alpha-quartz silica, Hf<sub>Si</sub>–Hf<sub>Si</sub> pair, charge +1, spin 1/2, about C1 symmetry, nucleus: O with 1 Si at 1.61 Å and 1 Hf at 1.90 Å, 2.51 Å from the atom with the most spin by PBEsol on HSE06 geometries => ¹⁷O Fermi contact term -4.20 MHz, ¹⁷O dipolar hyperfine coupling T (A∥ = a<sub>iso</sub> + 2T) -13.3 MHz, e²qQ/h for ¹⁷O -2.25 MHz, local spin population from Voronoi analysis 0.082 electrons
P42/nmc-phase Hf<sub>0.5</sub>Zr<sub>0.5</sub>O<sub>2</sub> with 3.12% Mg cation substitution, charge-compensated by vacancies on 1.56% of O sites, plus uncompensated vacancies on another 1.56% of O sites, fully relaxed Zr<sub>16</sub>Hf<sub>15</sub>MgO<sub>62</sub> supercell, one special quasi-random structure by DFT (LDA) (remark: not checked against measurements) => minimum pseudocubic lattice parameter 5.013 Å, intermediate pseudocubic lattice parameter 5.016 Å, largest pseudocubic lattice parameter 5.089 Å
aluminum nitride (AlN), point defect C<sub>Al</sub>, charge 0, Cs symmetry, local vibrational mode: the 2nd highest of 3 by DFT (r2SCAN) => harmonic vibrational frequency 960 cm-1, harmonic LVM frequency (defect carbon as ¹³C instead of ¹²C) 937 cm-1
polar o-phase (Pca21) Hf<sub>0.5</sub>Zr<sub>0.5</sub>O<sub>2</sub> (001) film with 6 layers of metal ions and vacuum on both sides, polar along c, Hf and Zr alternating plane by plane, 1×2 supercell, 2 OH⁻ added to the positive end and 2 H⁺ added to the negative end of the polarization, 2 Sc replacing Hf and 1 missing O per 53 Å² cell, dopants placed in the outermost cation layer at the positive end by LDA on r2SCAN+rVV10 geometries (remark: the same calculation in r2SCAN+rVV10 missed its lab check; includes a lasting rearrangement of the host; includes a rearrangement of a face with the dopants in the middle) => E<sub>seg</sub> (vs. film center, < 0 favorable) -0.100 eV per Sc
t-ZrO<sub>2</sub> (112) slab in vacuum (P42/nmc, 8 cation layers), top and bottom surfaces each with 2 H<sub>2</sub>O added per 37 Å², Miller indices of the 3.6 × 3.6 × 5.2 Å cell by one-shot HSE06 on r2SCAN+rVV10 orbitals and geometries (remark: the same calculation in r2SCAN+rVV10 missed its lab check; the bare film is only metastable; it may have no barrier to the lower form; only metastable) => mean H<sub>2</sub>O uptake energy per molecule, relative to the adsorbate-free film (negative if downhill) -1.660 eV
transition state in the aqueous oxidation of the Si-Si bond of SiH(SiH3)(OH)-SiH3 (a cluster model of silicon) by ClO⁻, 3 further explicit waters, etchant at 1 mol/L, one-step oxidation; at this point: 2 Si-O bonds form, Si-Si breaks and O-Cl breaks by B3LYP-D4/C-PCM => Si–Si distance to the leaving group 2.356 Å, magnitude of the unstable-mode frequency 106 cm-1, r(Si–O, forming) 2.303 Å, attack angle relative to the bond to the leaving group 81 deg
perovskite SrTiO3 with 2 Na for Sr and 2 Nb for Ti in 8 formula units, one quasi-random cell, stress-free, space group P1, pseudocubic axes a ≤ b ≤ c by PBEsol on r2SCAN+rVV10 geometries (remark: not checked against measurements; functionals give different space groups) => ⟨Z*<sub>aa</sub>⟩ of Na 1.16 e, mean Na BEC along b 1.13 e, average dynamical effective charge of sodium in the c direction 1.16 e, ⟨Z*<sub>aa</sub>⟩ of Sr 2.51 e, mean Sr BEC along b 2.53 e, average dynamical effective charge of strontium in the c direction 2.53 e
gaseous PbF, name: lead monofluoride by binary-encounter-Bethe (BEB) theory on G0W0 levels//ωB97X-D3(BJ) (remark: this method missed its lab check; too low, as an outer core shell is left out) => peak electron-impact total ionization cross section (TICS) 5.64 Å²
glassy TiSi<sub>2</sub>O<sub>6</sub>, one He atom by rev-vdW-DF2 on r2SCAN+rVV10 geometries (remark: not checked against measurements; a learned potential made the glass) => energy barrier for permeation from the gas phase to the highest saddle point on the most favourable path through the glass, median across 5 simulation cells 0.32 eV
carbon (C) in Fd-3m, C<sub>i</sub>–As<sub>C</sub> pair, charge +2, spin 1/2, about Cs symmetry, nucleus: C with 4 C at 1.52 to 1.55 Å, 2.29 Å from the atom with the most spin, mean of 2 alike by DD-PBE0 on HSE06 geometries => ¹³C isotropic hyperfine parameter a<sub>iso</sub> 29.7 MHz, axial component b of the carbon-13 hyperfine tensor (A∥ = a + 2b) 5.11 MHz, local spin population from Voronoi analysis 0.037 electrons
aqueous Si–N hydrolysis of the SiF<sub>3</sub>-N(SiH<sub>3</sub>)<sub>2</sub> cluster model of SiN_x with water as the attacking species, 1 extra explicit H2O, pure water, associative mechanism by DLPNO-CCSD(T)/CBS//B3LYP-D4 plus ωB97M-V/SMD solvation (remark: this method missed its lab check; ωB97M-V's Si-N barriers are far below those from measured etch rates) => Gibbs energy of activation at 25 °C taken as the largest increase from the reactants or any preceding minimum 77.2 kJ/mol, log10 of the pseudo-first-order Eyring rate constant per bond in s⁻¹ at 25 °C in pure water -0.7
ordered Hf<sub>0.5</sub>Zr<sub>0.5</sub>O<sub>2</sub> in Cmmm, point defect Co<sub>Hf</sub> by hybrid DFT (HSE06) (remark: less sure for a partly filled d or f shell; a charge may not be stable; the carriers may be the host's own; the host's gap may be too narrow; this method missed its lab check) => E(3+/2+) - E<sub>VBM</sub> 0.27 eV, E<sub>CBM</sub> - E(3+/2+) 5.09 eV
interstitial O in amorphous InGaZnO4 (cooled at 270 K/ps) by hybrid DFT (HSE06) (remark: a learned potential made the glass; not checked against measurements, and a related check on crystals missed) => std. dev. among sites of the 0/-2 transition energy level w.r.t. the VBM 0.22 eV
bare Ge(100) slab with p(2×2) dimer buckling, Si atom (in Cl3Si; bonded to 3 Cl, and to Ge of the surface; one of 2 alike) of the adsorbed product of the step Si2Cl6 → SiCl3* + SiCl3* (SiCl3 = trichlorosilyl), at a coverage of 0.78/nm² by r2SCAN ΔSCF on r2SCAN+rVV10 geometries (remark: its lab check passed, but had no case like this; the product may have lower forms) => Si 2p3/2 core ionization energy (relative to the vacuum level of the surface with no adsorbate, calibrated using one experimental peak) 106.95 eV
niobium carbide (NbC) in Fm-3m, Rh diffusion by exchange with a vacancy, on the Nb sublattice, in a pair with one Nb vacancy by optB86b-vdW on r2SCAN geometries (remark: the same calculation in r2SCAN missed its lab check) => E<sub>a</sub> for diffusion at constant c<sub>v</sub> 4.23 eV
SnS-type monolayer of PbSnSe<sub>2</sub> (Sn and Se above, Pb and Se below), optimized after seeding polar displacements by r2SCAN+rVV10 (remark: not checked against measurements) => Z<sub>eff</sub> per metal atom over its polar displacement 5.0 e
an extra In atom in amorphous TaB2, relaxed from the largest voids, mean over sites by DFT (r2SCAN) (remark: a learned potential made the glass) => q<sub>Bader</sub>(In) at the lowest-barrier saddle point 0.24 e, In Bader volume in the transition state for the lowest-barrier migration hop 15.7 Å^3, μ(In) at the saddle point, lowest-barrier hop 0 Bohr magnetons, In nearest-neighbor distance in the transition state of the easiest hop 2.34 Å
short-circuited NiSi<sub>2</sub>(111)/wz-Al<sub>0.86</sub>B<sub>0.14</sub>N(0001)/NiSi<sub>2</sub>(111) heterostructure with each electrode terminated by its Si plane, 8 cation planes thick, ordered alloy with zigzag chains of the rarer cation, fluorite-type NiSi2 strained to fit the film, abrupt single-domain model, planes counted from the interface that the polarization points away from by r2SCAN+rVV10 (remark: not checked against measurements; the electrode is strained by up to 5.8%; an electrode reconstructed) => N(E<sub>F</sub>) in cation plane 7 0.0024 per eV per cation, N(E<sub>F</sub>) in cation plane 8 0.022 per eV per cation
a-InGaO (In:Ga = 1:2), O atom (of a hydroxyl; neighbours Ga at 1.89 Å (which has 5 O), In at 2.22 Å (6 O); H at 0.995 Å; 0.99 Å from the defect) at interstitial H (charge +1; as a hydroxyl; nearest metals Ga at 2.4 Å, Ga at 2.5 Å, In at 2.6 Å, In at 2.9 Å and In at 3.1 Å) by r2SCAN with a full core hole (remark: such values missed their lab check; a learned potential made the glass) => chemical shift of the O K absorption edge onset vs. the same atom with the defect absent 1.05 eV, O K-edge NEXAFS centroid shift referenced to the same atom without the defect 1.22 eV
bare zinc-blende ZnS(110), recoil ejection of Zn from the surface, momentum imparted along the outward normal to Zn lying 0.56 Å below the uppermost atom and held to the surface by 3 Zn-S bonds, 1.22 nm² surface cell at 0 K by DFT (r2SCAN) (remark: not checked against measurements) => unrelaxed binding energy of Zn (cost of removal as a neutral atom, all atoms fixed) 5.37 eV
C<sub>2</sub>H<sub>5</sub> on Ru(0001) in the presence of preadsorbed Cp (1.9 × 10¹⁴ cm⁻²), in-plane cell area 1.59 nm² by rev-vdW-DF2 (remark: this method missed its lab check on clean surfaces) => formation energy relative to CH<sub>4</sub>(g) and H<sub>2</sub>(g) 0.98 eV
amorphous In-Ga-Zn-O (In:Ga:Zn = 2:1:3), Zn atom (bonded to 4 O at 1.93 to 1.99 Å), pristine, quenched model 4 by LAK on r2SCAN geometries (remark: such values missed their lab check; a learned potential made the glass) => C_Q (e²qQ/h) of ⁶⁷Zn -10.0 MHz
protonolysis reaction BClI<sub>2</sub>(g) + HI(g) → BI<sub>3</sub>(g) + HCl(g) by transition-state theory with Eckart tunneling on CCSD(T)//ωB97X-D3(BJ) (remark: the same calculation in ωB97M-V missed its lab check on rates; its basis overbinds saddles with such heavy atoms, so the barrier is probably too low) => log10 rate constant (cm3 molecule-1 s-1, 100 °C, high-P limit) -27.3, log10 rate constant (cm3 molecule-1 s-1, 200 °C, high-P limit) -24.4, log10 rate constant (cm3 molecule-1 s-1, 300 °C, high-P limit) -22.5, log10 rate constant (cm3 molecule-1 s-1, 400 °C, high-P limit) -21.1
gaseous Si(nBu)F3, name: butyltrifluorosilane by G0W0@ωB97X-D3(BJ)//ωB97X-D3(BJ) => electron binding energy of occupied level 1, numbered downward from the highest with degenerate levels taken together 11.7 eV, electron binding energy of occupied level 2, numbered downward from the highest with degenerate levels taken together 12.4 eV, electron binding energy of occupied level 3, numbered downward from the highest with degenerate levels taken together 12.6 eV, electron binding energy of occupied level 4, numbered downward from the highest with degenerate levels taken together 13.3 eV, electron binding energy of occupied level 5, numbered downward from the highest with degenerate levels taken together 13.5 eV, electron binding energy of occupied level 6, numbered downward from the highest with degenerate levels taken together 14.5 eV